{"compound": "elementary step Al(CH3CH(CH2)CH3)F* → F* + Al(CH3CH(CH2)CH3)* on the Al/Ru termination of RuAl(110)", "method": "r2SCAN+rVV10//rev-vdW-DF2", "remark": "this method puts whole depositions too far uphill; the slab's lower magnetic state isn't used", "reaction energy with each species adsorbed separately [eV]": 0.71}
{"compound": "the reaction IrCp(CO)2* → IrCp(CO)* + CO* on Ir(111) precovered with 1.9 (Cp) per nm²", "system": "1.61 nm² cell", "method": "r2SCAN+rVV10//rev-vdW-DF2", "remark": "the same calculation in rev-vdW-DF2 missed its lab check on clean surfaces' barriers; an adsorbate's ring lies on the surface, and has nearly left its metal; the layer has a lower arrangement that the search missed", "activation energy (E_a) relative to the adsorbed reactant state [eV]": 0.11}
{"compound": "amorphous InGaZnO4 of low density (5.53 g/cm³)", "system": "O atom (bonded to 2 Ga and 1 Zn; 3.62 Å from the defect) at interstitial H (charge +1; as a hydroxyl; nearest metals Ga at 2.3 Å, Zn at 2.4 Å, Zn at 2.5 Å, Zn at 2.5 Å and Ga at 2.9 Å)", "method": "LAK on r2SCAN geometries", "remark": "such values missed their lab check; a learned potential made the glass", "¹⁷O QCC (C_Q) [MHz]": 4.80}
{"compound": "non-crystalline Ga2O3", "system": "H atom (neighbours Ga at 1.56 Å (which has 3 O); nearest O at 2.51 and 2.71 Å) at an O vacancy holding one H (charge 0; as H on metal; the missing O was bonded to 3 Ga; nearest metals Ga at 1.7 Å, Ga at 2.5 Å, Ga at 2.7 Å, Ga at 3.2 Å and Ga at 3.7 Å)", "method": "LAK on r2SCAN geometries", "remark": "a learned potential made the glass; this form is never the stable one in HSE06", "s-channel spin population in the atom's projector augmented-wave sphere [electrons]": 0.006}
{"compound": "amorphous TiSi2O6", "system": "reaction Si-O + NH3 → Si-NH2 + H-O of one molecule with one Si-O bond, at one 1.61 Å bond picked as typical, with the attacked Si bonded to 4 O, and the leaving O to 2 Si at an angle of 134° to the bond", "method": "transition-state theory on r2SCAN+rVV10", "remark": "not checked against measurements; a learned potential made the glass; other bonds change too; the search is unsure in glasses with a metal; includes the molecule's move from another atom, where it may react more easily; the attacked bond doesn't fully break; no tunnelling or back reaction", "log10 of the reaction rate constant k in s⁻¹ at 400 °C, starting from the molecular precursor state beside the bond": -7.3, "log10 of the reaction rate constant k in s⁻¹ at 900 °C, starting from the molecular precursor state beside the bond": 1.4}
{"compound": "RhAl", "space_group": "Pm-3m", "system": "W migration by the vacancy mechanism, on Al's site, paired with a vacancy of Al", "method": "optB86b-vdW on r2SCAN geometries", "remark": "not checked against measurements", "E_b(solute–vacancy), with E_b > 0 for attraction [eV]": 0.26}
{"compound": "amorphous In-Ga-Zn oxide (In:Ga:Zn = 1:4:1)", "system": "O atom (bonded to 3 Ga and 1 Zn; 3.95 Å from the defect) at an O vacancy with one H 3.1 Å away (charge -1; as H on metal; the missing O was bonded to 3 Ga; the metals nearest to the vacant site are Ga at 1.6 Å, Ga at 2.3 Å, Ga at 2.6 Å, Ga at 3.0 Å and Zn at 3.2 Å)", "method": "r2SCAN meta-GGA", "remark": "not checked against measurements; a learned potential made the glass; it may ionize in a larger cell; metals trap two of the electrons, and in HSE06 such forms are almost never as stable as charge +1; includes a lasting rearrangement of the glass; without the cell's charged background, about 0.2 eV higher per unit of positive charge; with the core hole its sign may differ", "initial-state O 1s binding energy relative to the average for oxygen in the defect-free film [eV]": 0.07, "initial-state ΔBE(O 1s) vs. the same atom without the defect [eV]": 0.21}
{"compound": "hydroxylated α-quartz SiO2(10-10) with 7.6 vicinal silanols nm⁻²", "system": "etch step (*O)2SiF2 + HF(g) + HF(g) → (*O)SiF3 + *OH + HF(g) (HF breaking the Si-O back bond, with a second HF as the proton's relay; once the site has reacted with 1 HF), cell area 1.31 nm²", "method": "rev-vdW-DF2//r2SCAN+rVV10", "remark": "not checked against measurements; a better way to the gas may need less", "energy required to desorb the volatile reaction product [eV]": 0.25}
{"compound": "niobium in place of an tantalum atom in amorphous TaC", "system": "averaged over the different sites", "method": "RPBE on r2SCAN geometries", "remark": "not checked against measurements; a learned potential made the glass; sites were chosen for an easy hop of the host's atom", "binding energy of the solute–V_Ta pair at neighbouring sites (positive = bound) [eV]": -0.03, "vacancy-mediated migration barrier into an adjacent Ta vacancy [eV]": 1.28, "vacancy-assisted diffusion activation energy measured from the Ta self-diffusion value (difference of migration barriers, less the binding to the vacancy) [eV]": -0.08}
{"compound": "gaseous Y(EtCp)2", "system": "name: bis(ethylcyclopentadienyl)yttrium", "method": "binary-encounter-Bethe (BEB) theory on G0W0 levels//ωB97X-D3(BJ)", "remark": "not checked against measurements", "total electron ionization (EI) cross-section maximum [Å²]": 42.2, "electron energy at which the ionization cross section peaks [eV]": 68}
{"compound": "indium zinc oxide (amorphous, 1 In per 1 Zn)", "system": "Zn atom (neighbours O at 1.89, 1.93, 1.99 and 2.07 Å; nearest metal Zn at 2.82 Å; 2.58 Å from the defect) at interstitial H (charge +1; as a hydroxyl; nearest metals Zn at 2.3 Å, Zn at 2.3 Å, Zn at 2.6 Å, Zn at 2.9 Å and In at 3.0 Å)", "method": "r2SCAN ΔSCF", "remark": "not checked against measurements; a learned potential made the glass; without the cell's charged background, about 0.2 eV higher per unit of positive charge", "Zn 2p core-level shift (CLS) from the mean Zn binding energy in the pristine film [eV]": 0.22}
{"compound": "transition state of the gas-phase reaction CoCp2 + C6H5OH → Co(OC6H5)Cp + CpH", "system": "quartet path; second reactant: a molecular model of a phenolic hydroxyl; surface modeled: an oxidised carbon mask, or a resist", "method": "ωB97X-D3(BJ)", "r(Co–C) for the bond being broken [Å]": 2.31, "Mayer bond order (MBO) of the Co–C bond being broken": 0.78, "r(H–O) for the bond being broken [Å]": 1.30, "Mayer bond order (MBO) of the H–O bond being broken": 0.32, "bond-forming Co···O distance [Å]": 1.96, "forming-bond Co-O Mayer BO": 0.48}